Simulation summary

* Sc4TeSe (space group P21/m): r²SCAN mean Bader basin volume (Sc) 16.6 Å³, mean Bader basin volume (Te) 37.5 Å³, mean Bader basin volume (Se) 29.3 Å³